Computed values

crystal & space group & system & theory & remark & result \\
\hline
V4RhPt & F-43m & +3.6% biaxial strain in the (001) plane & GGA-PBEsol & - & volume 13.6 Å³ per atom \\
Sc3ZrAu2 & P4/mmm & - & MACE-MPA-0 (machine-learned potential) & - & volume 20.9 Å³ per atom \\
monoclinic MnPd$_2$ & C2/m & - & r²SCAN & - & volume 14.9 Å³ per atom \\
Hf3WSi2C6 & P3m1 & - & MACE-MPA-0 (machine-learned potential) & without LO-TO splitting & highest zone-center phonon frequency 747 cm⁻¹ \\
trigonal Ti$_9$Mn$_3$CN$_2$ & P$\bar{3}$m1 & - & HISS & - & largest spin moment on one atom 4.450 μB \\
trigonal Sn$_2$TiSe$_6$ & P$\bar{3}$1m & - & r2SCAN+rVV10 & - & density 5.530 g/cm³; mean distance to the nearest neighbour 2.625 Å; lattice constant a 6.543 Å; lattice constant c 6.149 Å; mean distance from the Sn site to its 6 nearest neighbours 2.706 Å \\
rhombohedral Pt$_4$ZnO$_8$ & R$\bar{3}$m & on the lattice of Ni4ZnO8 & WC & - & density of states within about 0.4 eV of the Fermi level 0.476 states/eV per atom \\
hexagonal CrN$_2$ & P$\bar{6}$m2 & - & DFT-LDA & - & volume 7.5 Å³ per atom \\
orthorhombic Ge$_2$Si$_{11}$C & Imm2 & +0.8% biaxial strain in the (100) plane & r²SCAN & - & longest distance from C to its first shell of neighbours 2.133 Å; strain normal to the (100) plane -0.401 % \\
orthorhombic ordered Ta$_{0.5}$Nb$_{0.5}$N & Imm2 & +1.6% biaxial strain in the (001) plane & GGA-PBEsol & - & density of states within about 0.2 eV of the Fermi level 0.060 states/eV per atom; energy relative to the unstrained cell 12.52 meV/atom; mean in-plane stress, positive in tension 11.83 GPa \\
orthorhombic Ni$_4$V$_2$Ge$_5$ & Ibam & +1% uniaxial strain along [100] & r2SCAN+rVV10 & - & density of states within about 0.4 eV of the Fermi level 0.640 states/eV per atom \\
tetragonal Hf$_2$ZrSiO$_8$ & P$\bar{4}$2m & - & DFT-LDA & - & volume 10.1 Å³ per atom \\
orthorhombic C$_4$H$_{10}$N$_2$O$_2$ & Pnma & +1.6% biaxial strain in the (100) plane & rVV10 & - & mean electron effective mass 2.29 electron masses \\
rhombohedral Mg$_2$Zn$_5$S$_7$ & R3m & - & GGA-PBEsol & - & formation energy -0.99 eV per atom \\
tetragonal Ni$_4$GaSn$_2$Sb & I4/mmm & - & HISS & - & volume 16.7 Å³ per atom \\
monoclinic Cs$_4$NiO$_4$ & C2/m & - & r²SCAN & - & largest spin moment on one atom 0.966 μB \\
rhombohedral ordered Hg$_{0.25}$Zn$_{0.75}$S$_{0.75}$Te$_{0.25}$ & R3m & -0.8% biaxial strain in the (0001) plane & N12 & - & volume 22.4 Å³ per atom \\
ReRh5Ni2 & I4/mmm & - & PET-OMat-S (machine-learned potential) & - & volume 13.4 Å³ per atom \\
monoclinic CaCu$_2$SiSe$_3$Te & Cm & Cm order with 44% unlike pairs & B1WC & doubtful: it includes the strain energy of another functional's geometry & energy relative to the Cm order with 54% unlike pairs 10.18 meV/atom \\
monoclinic Cd$_3$SbCl$_3$ & Pm & - & HSE & - & computed band gap 1.24 eV \\
Fe2ZrGe2 & I4/mmm & - & PET-OMat-S (machine-learned potential) & - & volume 15.0 Å³ per atom \\
trigonal CuAuAgSn$_2$ & P3m1 & - & DFT-LDA & - & formation energy 0.08 eV per atom \\
monoclinic BiAs$_5$S$_2$Te$_7$ & Cm & - & HISS & - & computed band gap 0.72 eV \\
CrAs2S4 & P-1 & - & BEEF-vdW & - & largest spin moment on one atom 3.202 μB \\